Computed values

[ωB97M-V//ωB97X-D3(BJ)] gas-phase dissociative electron attachment e⁻ + Si(OMe)2 → Si(OMe) + OCH3⁻ (remark: not checked against measurements): thermochemical threshold energy at 0 K = 3.34 eV
[RPBE ΔSCF on r2SCAN+rVV10 geometries] bare RuAl(110), surface Ru atom (bonded to 6 Al and 4 Ru, and to Cl of the adsorbate; 0.1 Å above the adsorbate-free surface's top heavy atom; one of 4 alike) beside intact adsorbed WCl6, coverage 1.00 per nm² (remark: its lab check passed, but had no case like this; its calibration, in a metal, may not carry over; at best metastable, as a reacted form is lower): core-level Ru 3d5/2 binding energy (from the Fermi level, calibrated to one measured line) = 278.63 eV
[ωB97X-D3(BJ)] gaseous ZrMe(OMe), name: methoxo(methyl)zirconium (remark: a ground state's spin is unsure): Hirshfeld charge on the Zr atom = 0.47 e, Hirshfeld charge on the methyl ligand = -0.26 e, Hirshfeld charge on the methoxo ligand = -0.21 e, Hirshfeld spin population on the Zr atom = 1.92, Hirshfeld spin population on the methyl ligand = 0.05, Hirshfeld spin population on the methoxo ligand = 0.03
[r2SCAN with half a core hole] amorphous oxide with a metal composition of In:Ga:Zn = 1:2:1, mean spectrum of 32 random O atoms, 1 eV-broadened spectrum of the pristine material, energy-calibrated to the exp. ZnO peak (remark: such values missed their lab check; a learned potential made the glass): onset of the O K-edge absorption (where the cross-section reaches 0.25 Mb) = 532.09 eV, centroid of the O K-edge absorption (over 528 to 548 eV) = 538.94 eV, peak energy of the O K-edge absorption (1st of 2 peaks) = 535.2 eV, peak energy of the O K-edge absorption (2nd of 2 peaks) = 537.8 eV
[r2SCAN meta-GGA] c-In2O3, interstitial Au (Au_i) diffusion, path: the lowest for long-range travel, charge +1 (remark: not checked against measurements): migration barrier at a hydrostatic volume change of -1.5% = 1.061 eV, migration barrier at a hydrostatic volume change of +1.5% = 0.920 eV, migration barrier at -2% biaxial strain in the (001) plane in the most favourable orientation = 1.044 eV, migration barrier at +2% biaxial strain in the (001) plane in the most favourable orientation = 0.849 eV, migration barrier at -1% strain under uniaxial stress along [110] in the most favourable orientation = 1.008 eV, migration barrier at +1% strain under uniaxial stress along [110] in the most favourable orientation = 0.966 eV
[r2SCAN+rVV10//rev-vdW-DF2] adlayer of Cp on Al-terminated γ-TiAl(110), in-plane cell area 1.83 nm² (remark: not checked against measurements; the surface itself rearranges; at best metastable in rev-vdW-DF2; a forced packing, past saturation; the slab's lower magnetic state isn't used): mean formation energy per adsorbate (5.5 per nm², against CH4(g) and H2(g)) = 7.01 eV
[RPBE//r2SCAN+rVV10] (101) surface of α-cristobalite SiO2 with 4.9 F/nm², reaction Si* + F* + H(Me2amd)(g) → Si(Me2amd)* + HF(g) (Me2amd = N,N'-dimethylacetamidinate) at a top Si atom (originally bonded to 3 O and 1 F), surface area of 1.63 nm² per cell (remark: not checked against measurements): reaction energy of the ligand's uptake = 1.35 eV
[r2SCAN+rVV10] initially bare Pd(110), after adsorbing 4.7 Cl per nm², reaction 1/2 Cl2(g) → Cl(surface), 0.86 nm² cell (remark: this method missed its lab check; its electronic state is in doubt; r2SCAN+rVV10's magnetism here may be an artefact): mean reaction energy (from zero up to this coverage) = -2.14 eV, mean reaction energy (from 2.3 per nm² up to this coverage) = -2.09 eV